formula, space group, system, theory, remark, workfunction [eV]
LaIr₂GeSi(1 0 0) surface, #107, thickness t = 4.1 Å, DFT-r2SCAN, doubtful, 4.1
Co₃PtNi₂, -, "(001)-cut slab, thickness of about 10 Å, with substitution of the outermost Co by Cu", DFT-HSE06, "doubtful: the run may have ended in a false, metastable or unconverged electronic or spin state", 4.2
La₂Ni(1 1 0) surface, #12, thickness t = 7.0 Å, DFT-r2SCAN, "doubtful: the cells may differ in a second way, such as a distortion that only some of them made, so their differences needn't come from the stated change", 2.6
ordered Sn₀.₅Ge₀.₅Se₂, -, "point defect Sb_Sn in a sheet, sublattice concentration 1/4", revTPSS, -, 5.5
ordered Sc₂In₀.₅Ga₀.₅N(11-20) surface, #187, thickness t = 4.8 Å, HISS, -, 3.2
TiNi₂Ga(1 1 0) surface, #123, thickness t = 6.4 Å, HSE12+SOC, -, 4.5
Ti4RuAg, P4/mmm, "(110) surface, 4.2 Å film", DFT-r2SCAN, -, 4.0
Au₂Ag₃(0 0 1) surface, #12, thickness t = 4.5 Å, vdW-DF-cx, -, 4.5